When an O atom (bonded to 1 In, 1 Ga and 1 Zn at 1.78 to 2.16 Å) in InGaZnO4 (amorphous, low density, 4.75 g/cm³) (undefected host, quenched structure no. 8) is calculated with r2SCAN meta-GGA (remark: such values missed their lab check; a learned potential made the glass), the quadrupole coupling C_Q of ¹⁷O is 4.72 MHz and the field-gradient asymmetry η is 0.33. When an O atom (bonded to 1 In, 1 Ga and 1 Zn; 3.20 Å from the defect) at interstitial H (charge +1; as a hydroxyl; nearest metals Zn at 2.3 Å, Zn at 2.4 Å, Ga at 2.5 Å, In at 2.9 Å and In at 2.9 Å) in amorphous oxide with a metal composition of In:Ga:Zn = 2:1:3 is calculated with r2SCAN meta-GGA (remark: such values missed their lab check; a learned potential made the glass), the quadrupole coupling C_Q of ¹⁷O is 5.69 MHz and the field-gradient asymmetry η is 0.14. We ran HSE06 on r²SCAN geometries on an O atom (bonded to 2 In and 2 Zn; 3.42 Å from the defect) at an O vacancy holding two H (charge +2; as one H on metal and a hydroxyl; the missing O was bonded to 1 In, 1 Ga and 2 Zn; nearest metals Zn at 1.7 Å, Ga at 2.0 Å, Zn at 2.1 Å, In at 3.0 Å and Ga at 3.4 Å) in amorphous In-Ga-Zn oxide (In:Ga:Zn = 3:1:2) (remark: such values missed their lab check; a learned potential made the glass; includes a lasting rearrangement of the glass) and found that its quadrupole coupling C_Q of ¹⁷O is -2.01 MHz. When an O atom (bonded to 1 In, 1 Ga and 2 Zn; 3.79 Å from the defect) at interstitial H (charge +1; as a hydroxyl; nearest metals Ga at 2.5 Å, In at 2.5 Å, In at 2.6 Å, Ga at 2.7 Å and In at 2.8 Å) in amorphous In-Ga-Zn oxide (In:Ga:Zn = 4:2:3) is calculated with r2SCAN meta-GGA (remark: such values missed their lab check; a learned potential made the glass), the quadrupole coupling C_Q of ¹⁷O is 2.82 MHz and the field-gradient asymmetry η is 0.30. When an O atom (bonded to 2 Ga and 1 Zn; 2.91 Å from the defect) at interstitial H (charge +1; as a hydroxyl; nearest metals Zn at 2.3 Å, Zn at 2.5 Å, In at 2.7 Å, Ga at 2.9 Å and Ga at 3.0 Å) in amorphous In-Ga-Zn oxide (In:Ga:Zn = 2:2:1) is calculated with r2SCAN meta-GGA (remark: such values missed their lab check; a learned potential made the glass; includes a lasting rearrangement of the glass), the quadrupole coupling C_Q of ¹⁷O is 5.77 MHz and the field-gradient asymmetry η is 0.29. We ran HSE06 on r²SCAN geometries on an O atom (neighbours Ga at 1.87 Å (which has 3 O), In at 2.14 Å (6 O), In at 2.32 Å (5 O); 3.74 Å from the defect) at an O vacancy holding one H (charge -1; as H on metal; the missing O was bonded to 1 Ga and 2 Zn; nearest metals Zn at 2.0 Å, Zn at 2.0 Å, Ga at 2.1 Å, In at 2.6 Å and Ga at 3.3 Å) in amorphous oxide with a metal composition of In:Ga:Zn = 5:1:3 (remark: such values missed their lab check; a learned potential made the glass; metals trap two of the electrons, and in HSE06 such forms are almost never as stable as charge +1) and found that its quadrupole coupling C_Q of ¹⁷O is 2.66 MHz and its field-gradient asymmetry η is 0.77. When an O atom (neighbours Ga at 1.85 Å (which has 4 O), Ga at 1.99 Å (5 O), In at 2.24 Å (6 O), In at 2.47 Å (6 O); 2.54 Å from the defect) at an O vacancy (charge +2; the missing O was bonded to 1 In and 2 Ga; nearest metals Ga at 2.1 Å, In at 2.4 Å, Ga at 2.5 Å, Ga at 3.2 Å and Ga at 3.4 Å) in amorphous oxide with a metal composition of In:Ga:Zn = 1:2:1 is calculated with r2SCAN meta-GGA (remark: such values missed their lab check; a learned potential made the glass), the quadrupole coupling C_Q of ¹⁷O is 3.75 MHz and the field-gradient asymmetry η is 0.51. When an O atom (bonded to 2 In and 2 Zn; 3.37 Å from the defect) at interstitial H (charge -1; as H on metal; nearest metals Zn at 1.6 Å, Ga at 1.8 Å, In at 3.0 Å, Zn at 3.5 Å and In at 3.5 Å) in amorphous In-Ga-Zn oxide (In:Ga:Zn = 2:1:2) is calculated with r2SCAN meta-GGA (remark: such values missed their lab check; a learned potential made the glass; usually not the lowest form at this charge; includes a lasting rearrangement of the glass), the quadrupole coupling C_Q of ¹⁷O is 2.01 MHz and the field-gradient asymmetry η is 0.84. When an O atom (bonded to 1 In and 3 Zn; 3.12 Å from the defect) at an O vacancy holding one H (charge -1; as H on metal; the missing O was bonded to 1 Ga and 2 Zn; nearest metals Zn at 1.6 Å, Zn at 1.7 Å, Zn at 2.1 Å, Zn at 2.2 Å and Zn at 3.3 Å) in amorphous In-Ga-Zn oxide (In:Ga:Zn = 1:1:4) is calculated with r2SCAN meta-GGA (remark: such values missed their lab check; a learned potential made the glass; it may ionize in a larger cell; metals trap two of the electrons, and in HSE06 such forms are almost never as stable as charge +1; includes a lasting rearrangement of the glass), the quadrupole coupling C_Q of ¹⁷O is -2.58 MHz and the field-gradient asymmetry η is 0.83. When an O atom (bonded to 2 In, 1 Ga and 1 Zn; to 1 In, 1 Ga and 1 Zn without the defect; 2.77 Å from the defect) at an O vacancy (charge +2; the missing O was bonded to 1 In and 2 Ga; nearest metals Ga at 2.3 Å, In at 2.5 Å, Ga at 2.6 Å, In at 3.1 Å and In at 3.6 Å) in amorphous oxide with a metal composition of In:Ga:Zn = 2:1:1 is calculated with r2SCAN meta-GGA (remark: such values missed their lab check; a learned potential made the glass), the quadrupole coupling C_Q of ¹⁷O is 2.94 MHz and the field-gradient asymmetry η is 0.83. We ran r2SCAN meta-GGA on an O atom (bonded to 3 In; 2.83 Å from the defect) (the lower in coupling of 2 such) at interstitial H (charge +1; as a hydroxyl; nearest metals In at 2.7 Å, In at 2.8 Å, In at 3.1 Å, In at 3.2 Å and In at 3.2 Å) in amorphous In2O3 (remark: such values missed their lab check; a learned potential made the glass; includes a lasting rearrangement of the glass; the sign means little, as η is near 1) and found that its quadrupole coupling C_Q of ¹⁷O is 5.34 MHz and its field-gradient asymmetry η is 0.91. When an O atom (bonded to 1 In, 2 Ga and 1 Zn; 2.45 Å from the defect) at an O vacancy holding one H (charge +1; as H on metal; the missing O was bonded to 3 Ga and 1 Zn; nearest metals Ga at 1.8 Å, Ga at 2.2 Å, Ga at 2.3 Å, Zn at 2.3 Å and Ga at 2.9 Å) in amorphous oxide with a metal composition of In:Ga:Zn = 1:3:2 is calculated with HSE06 on r²SCAN geometries (remark: such values missed their lab check; a learned potential made the glass), the quadrupole coupling C_Q of ¹⁷O is 2.26 MHz. When an O atom (bonded to 2 In and 2 Zn at 1.93 to 2.27 Å) in amorphous In-Zn oxide (In:Zn = 1:1) (defect-free, quenched sample 4) is calculated with HSE06 on r²SCAN geometries (remark: such values missed their lab check; a learned potential made the glass), the quadrupole coupling C_Q of ¹⁷O is -1.10 MHz. When an O atom (bonded to 4 Zn; 3.29 Å from the defect) at an O vacancy (charge +2; the missing O was bonded to 4 Zn; nearest metals Zn at 2.4 Å, Zn at 2.5 Å, Zn at 2.5 Å, Zn at 2.6 Å and Zn at 2.8 Å) in amorphous ternary oxide containing indium and zinc in a mole ratio of 1 to 3 is calculated with LAK on r²SCAN geometries (remark: such values missed their lab check; a learned potential made the glass; the sign means little, as η is near 1), the quadrupole coupling C_Q of ¹⁷O is 2.01 MHz.